Computed values

Calculations on Co1 Cu6 Pt1 (P-6m2) with DFT-PBE yield a net spin moment of 0.18 μ_B/atom.

With DFT-PBEsol, we obtain for K2 O6 Ta1 V1 (P4/mmm) a density of 5.686 g/cm^3, an average nearest-neighbor distance of 2.075 Å, an a-axis lattice constant of 3.912 Å, a lattice parameter c of 7.747 Å and an average of the 6 shortest interatomic distances from the V site of 1.926 Å.

With PET-OMat-S (machine-learned potential), we obtain for Al6 Co2 Rh1 Ru3 (Cm) (-3.6% biaxial strain in the (001) plane) a total energy per atom referenced to zero strain of 45.91 meV/atom and an average in-plane normal stress (+ tensile, − compressive) of -17.12 GPa.

With PBE+D3(BJ), we obtain for Al1 B1 N2 (P-3m1) an average volume per atom of 12.2 Å3/atom.